DFT results

According to N12, CrMn3S6 in No. 148 has a calculated energy gap of 0.0 eV.

At the rSCAN level, GeSe2 in No. 122 shows a calculated energy gap of 2.1 eV. Experimentally, GeSe2 (amorphous) has an optical gap of 2.24 eV (298 K, approximate).

At the evGW@r²SCAN level, KInP2S7 in C2 shows a calculated energy gap of 4.1 eV.

At the GFN1-xTB (tight binding) level, NbPtS2Se2 in No. 6 (P = 3 GPa) (remark: doubtful: it relaxed to a cell whose proportions differ from the given one's by over 8%) shows a calculated energy gap of 0.0 eV.